DFT results

Zr$_5$Ru$_4$In [No. 123] (uniaxial strain ε = +1.2% along [100]) was studied in DFT (PBEsol), where its energy relative to the unstrained cell equals 1.967 meV/atom and its uniaxial stress, positive in tension equals 2.857 GPa.
Within r2SCAN meta-GGA, Sb$_2$TeO$_6$ [No. 64] (remark: doubtful: it relaxed to a cell whose proportions differ from the given one's by over 8%) is found to have a mean electron mass of 0.40 electron masses.
TiSi4C5 [R3m] (-1% uniaxial strain along [1-100]) was studied in r2SCAN meta-GGA, where its hole mass (harmonic mean over directions) equals 0.825 m_e, its energy relative to the unstrained cell equals 1.465 meV/atom and its uniaxial stress, positive in tension equals -4.182 GPa.
SrMoSe$_3$ [No. 221] was studied in DFT (PBEsol), where its energy of formation equals -0.7 eV per atom.
Pd$_8$Ni$_3$Pt [No. 1] (+1.6% [100] uniaxial strain, lateral dimensions fixed) was studied in HSE06 hybrid DFT, where its density of states within about 0.4 eV of the Fermi level equals 0.394 states/eV per atom, its spin polarisation near the Fermi level equals -35.52 % and its largest spin moment on one atom equals 1.480 μB.
Within DFT (PBEsol), MgGeIn$_2$Sb$_2$O$_8$ [No. 8] (at the lattice parameters of MgGeAl$_2$In$_2$O$_8$) is found to have a mean electron mass of 0.93 electron masses.
LaNb$_2$Al$_4$ [No. 139] was studied in DFT (PBEsol), where its elastic constant C33 equals 157.2 GPa, its elastic constant C44 equals 46.62 GPa, its Poisson's ratio (Hill average) equals 0.274, its longitudinal speed of sound in a polycrystal equals 5.830 km/s, its transverse speed of sound in a polycrystal equals 3.252 km/s and its elastic Debye temperature equals 404.8 K.
W$_2$ReTe$_4$Se$_2$ [No. 156] was studied in DFT-LDA (remark: doubtful), where its largest spin moment on one atom equals 0.000 μB.